Simulation summary

| compound | symmetry | system | functional | ε(0) | measured |
|---|---|---|---|---|---|
| wurtzite LiF | P63mc | -2% biaxial strain in the (11-20) plane | PBEsol | 4.4 | unstrained LiF (cubic, Fm-3m): static permittivity = 9 |